a single Hf adatom at an A step (with a square microfacet) of Rh(111); transition-state theory on PBEsol (remark: the same calculation in r2SCAN+rVV10 missed its lab check on barriers; the prefactor is assumed, and may be tenfold off); step-down rate per path via exchange with a step-edge atom at 25 °C: 200000 s⁻¹; step-down rate per path via exchange with a step-edge atom at 100 °C: 5e+06 s⁻¹; step-down rate per path via exchange with a step-edge atom at 250 °C: 2e+08 s⁻¹; step-down rate per path via exchange with a step-edge atom at 400 °C: 1.5e+09 s⁻¹
CuAu-ordered AlGaAs2 (P-4m2, tetragonal), cobalt atom occupying a gallium lattice site, alloy with an ordered atomic arrangement; r²SCAN with HSE06 band edges (remark: a further charge may be stable; this method missed its lab check); highest thermodynamically stable charge state: 0.00 e; lowest charge state that is stable: -1 e
Ru(0001) with a quarter monolayer of atomic oxygen adsorbed at hcp hollows in a (2×2) arrangement, Cl atom (bonded to W, and to 2 Ru of the surface) of intact adsorbed WCl5, coverage = 0.99/nm2; r²SCAN ΔSCF on r²SCAN+rVV10 geometries (remark: its lab check passed, but had no case like this); Cl 2p3/2 core-level binding energy relative to EF (calibrated against one experimental peak): 198.88 eV
amorphous InGaO_x (In/Ga = 3/1), O atom (neighbours Ga at 1.86 Å (which has 5 O), Ga at 1.87 Å (5 O), In at 2.18 Å (5 O); 3.97 Å from the defect) at interstitial H (charge -1; as H on metal; nearest metals In at 1.8 Å, In at 1.9 Å, Ga at 2.8 Å, In at 3.1 Å and In at 3.4 Å); LAK ΔSCF on r²SCAN geometries (remark: not checked against measurements; a learned potential made the glass; usually not the lowest form at this charge; without the cell's charged background, about 0.2 eV higher per unit of positive charge); O 1s core-level shift (CLS) from the mean O binding energy in the pristine film: 0.26 eV
A-type La2O3, nitrogen atom occupying an oxygen lattice site, N↑ − N↓ equivalent to 0 μB at q = +1 and 1 μB at q = 0, higher-lying local minimum at q = +1; HISS (remark: one charge is never the lowest (negative U); a lower electronic state was found; such values missed their lab check); photoluminescence linewidth at 0 K for recombination of a conduction-band electron with the defect in charge state +1: 0.44 eV
otherwise hydrogen-terminated Si(110) surface, band of the Si-H stretch of SiH bonded to three Si (the lower in wavenumber of 2 such; one mode per cell) at the reacting site after the step GaCl3(g) → GaCl2* + Cl* (at two bonded surface atoms (bare Si and bare Si)), A_cell = 1.3 nm²; PBEsol (remark: the product may have lower forms); avg. bond length (stretching bonds): 1.513 Å
Ta4N5 (I4/m, tetragonal), diffusion of interstitial potassium; PBEsol on r²SCAN geometries (remark: not checked against measurements); 3D migration barrier: 5.63 eV; solution energy at the highest saddle point, relative to bulk K: 9.64 eV
V_O carrying 2 extra F atoms near the Al2O3/In0.5Ga0.5As(110) heterointerface, a-Al2O3 region, distance d = 0.3 Å from interface 1, Al2O3 on the top In0.5Ga0.5As(110) face; HSE06 (remark: one site in one model; includes a wider rearrangement of the stack; not checked against measurements); total binding energy with respect to 2 isolated F atoms (positive = stable), with the charge state held at 0: 9.24 eV; energy to remove 2 F atoms to the free-atom limit, Fermi level at the top of the In0.5Ga0.5As valence band: 9.24 eV; binding energy relative to 2 free F atoms (positive if bound), Fermi level at mid-gap of In0.5Ga0.5As: 9.24 eV; Eb relative to 2 isolated F atoms (Eb > 0 if bound), EF at the conduction band minimum of In0.5Ga0.5As: 9.24 eV